{"compound": "Cd₂Zn₂S₃Se", "space_group": "Fmm2", "system": "Te_S defect (site 2 of 2), 1 out of 12", "method": "TM", "remark": "doubtful: it includes the strain energy of another functional's geometry", "energy of substitution [eV]": 0.97}
{"compound": "K₂NaZnF₆", "space_group": "I4/m", "system": "Cd_Zn defect, 1 out of 4", "method": "HSE06", "remark": "doubtful: the cell isn't fully relaxed", "energy of substitution [eV]": 0.89}
{"compound": "Nb₂Tl₅S₄Br₉", "space_group": "C2/m", "system": "Cd_Tl defect (6-fold site), 1 out of 10", "method": "optB88-vdW", "remark": "doubtful: it includes the strain energy of another functional's geometry", "energy of substitution [eV]": 1.44}
{"compound": "D88 Zr₅Si₃", "system": "Pt_Si defect, 1 out of 12", "method": "r2SCAN+rVV10", "energy of substitution [eV]": 0.57}